First-principles data

r2SCAN meta-GGA predicts that YRhAgAu (Pmmm, #47) has a real part of the dielectric function at 633 nm of 1.0 and an imaginary part of the dielectric constant at a wavelength of 633 nm of 25.

r2SCAN meta-GGA gives ScTi5Ru6 (Immm) a real part of the dielectric function at 633 nm of 19 and an imaginary part of the dielectric constant at a wavelength of 633 nm of 38.

r2SCAN meta-GGA predicts that Zr₃Al₅ (Pmmm, #47) has a real part of the dielectric function at 633 nm of 2.7 and an imaginary part of the dielectric constant at a wavelength of 633 nm of 20.

r2SCAN meta-GGA predicts that Cu₃GeSe₂S₂ (C2, #5) has a real part of the dielectric function at 633 nm of 6.5 and an imaginary part of the dielectric constant at a wavelength of 633 nm of 4.5.

r2SCAN meta-GGA predicts that SrAg₂InS₄ (I-42m, #121) has a real part of the dielectric function at 633 nm of 6.4 and an imaginary part of the dielectric constant at a wavelength of 633 nm of 0.99.

r2SCAN meta-GGA gives Sr₂Au₄GaAl₃ (P-4m2, #115) a real part of the dielectric function at 633 nm of -14 and an imaginary part of the dielectric constant at a wavelength of 633 nm of 19.

r2SCAN meta-GGA predicts that BaMgIn2Al (I-4m2) has a real part of the dielectric function at 633 nm of -0.16 and an imaginary part of the dielectric constant at a wavelength of 633 nm of 26.

r2SCAN meta-GGA predicts that Gd2RuPt (P4/mmm) has a real part of the dielectric function at 633 nm of -2.2 and an imaginary part of the dielectric constant at a wavelength of 633 nm of 21.

r2SCAN meta-GGA gives U₃Fe₂C₅ (I4/mmm, #139) a real part of the dielectric function at 633 nm of 3.5 and an imaginary part of the dielectric constant at a wavelength of 633 nm of 19.

r2SCAN+rVV10 predicts that Y₂GeSe (R-3m, #166) has a real part of the dielectric function at 633 nm of 4.8 and an imaginary part of the dielectric constant at a wavelength of 633 nm of 10.

r2SCAN meta-GGA predicts that CoRuGaSi (F-43m, #216) has a real part of the dielectric function at 633 nm of 3.4 and an imaginary part of the dielectric constant at a wavelength of 633 nm of 17.

r2SCAN+rVV10 predicts that Ta₂PdSe₄S₂ (C2/m, #12) has a real part of the dielectric function at 633 nm of 13 and an imaginary part of the dielectric constant at a wavelength of 633 nm of 6.7.